Computed values

Al3In2As2Sb3 [Imm2, No. 44] was studied in PET-MAD-S 1.6 (machine-learned potential), where its lowest Γ-point phonon frequency excluding acoustic modes (imaginary reported as negative) equals 38.37 cm^-1.
Within MACE-MPA-0 (machine-learned potential), Ni3PtO6 [R3, No. 146] (+3% biaxial strain in the (0001) plane) is found to have a lowest Γ-point phonon frequency excluding acoustic modes (imaginary reported as negative) of 150.3 cm^-1.
Within r²SCAN, NiAgAl [Cmcm] (on the lattice of NiCuAl) is found to have a lowest Γ-point phonon frequency excluding acoustic modes (imaginary reported as negative) of 50.99 cm^-1.
Within PET-OMat-S (machine-learned potential), Sn2Co2Ni [P3m1, No. 156] is found to have a lowest Γ-point phonon frequency excluding acoustic modes (imaginary reported as negative) of 72.45 cm^-1.